Computed values

- the gas-phase dissociation Al(iBu) → Al + iBu: r²SCAN-D4//ωB97X-D3(BJ) (remark: not checked against measurements) BDE at 0 K 2.54 eV
- gas-phase dissociation AsH(iPr) → As(iPr) + H: CCSD(T)//ωB97X-D3(BJ) (remark: not checked against measurements) BDE at 0 K 2.90 eV
- the gas-phase dissociation Mo(CO)(PF3) → Mo(PF3) + CO: PBE0-D3(BJ)//ωB97X-D3(BJ) (remark: not checked against measurements; a ground state's spin is unsure) BDE at 0 K 1.95 eV
- gas-phase dissociation Ni(NMe2) → Ni + NMe2: B2GP-PLYP-D3(BJ)//ωB97X-D3(BJ) (remark: not checked against measurements; the double hybrid and the other functionals disagree; spin-contaminated; an electronic state is unsure) BDE at 0 K 1.32 eV
- gas-phase dissociation HfF4(PMe3) → HfF4 + PMe3: PBE0-D3(BJ)//ωB97X-D3(BJ) (remark: not checked against measurements) BDE at 0 K 0.94 eV
- the gas-phase dissociation SnHI3 → SnI3 + H: B2GP-PLYP-D3(BJ)//ωB97X-D3(BJ) (remark: not checked against measurements) BDE at 0 K 2.53 eV
- gas-phase dissociation BF3(OMe2) → BF3 + Me2O: r²SCAN-D4//ωB97X-D3(BJ) (remark: not checked against measurements) BDE at 0 K 0.61 eV
- gas-phase dissociation AlMe2(NEtMe) → AlMe2 + NEtMe: ωB97M-V//ωB97X-D3(BJ) (remark: not checked against measurements) BDE at 0 K 4.11 eV